crystal; system; functional; remark; result
reaction Ru(dmpd)* → Ru(CH3C(CH2)CC(CH2)CH3)* + H* on Ru(10-11); dmpd: 2,4-dimethylpentadienyl; RPBE//rev-vdW-DF2; this method puts whole depositions too far uphill; reaction energy with each species adsorbed separately 0.11 eV
splitting of CCCH(O)O* into co-products HCOO* and C2* on the (321) face of molybdenum; -; rev-vdW-DF2; not checked against measurements; reaction energy with each species adsorbed separately -0.36 eV
amorphous SiO2 with 4.1 OH per nm²; "reaction MoF6 → MoF5* + F* at a full inhibitor layer of trimethoxy(propyl)silane (bound by Si(nPr)(OMe)3 + H* → SiC5H13O2* + CH4O; 2.8 per nm²), 1.45 nm² cell"; r2SCAN+rVV10; "not checked against measurements; includes a rearrangement of the surface; one patch of a glass that a learned potential made; the slab has a lower form"; energy change of reaction from isolated reactants to adsorbed products -0.07 eV